{"formula": "elementary step CH3C(CH)CHC(CH2)CH2* + O* → CH3C(C)CHC(CH2)CH2* + OH* on Ru(10-15)", "xc": "RPBE//rev-vdW-DF2", "remark": "not checked against measurements", "ΔE_rxn (species adsorbed separately) [eV]": -0.10}
{"formula": "the reaction Al(CH3)2* + MoOF4* → Al(CH3)2F* + MoOF3* on Mo(110)", "xc": "r²SCAN+rVV10//rev-vdW-DF2", "remark": "this method puts whole depositions too far uphill; a pose with a barely broken bond is lower", "ΔE_rxn (species adsorbed separately) [eV]": -0.94}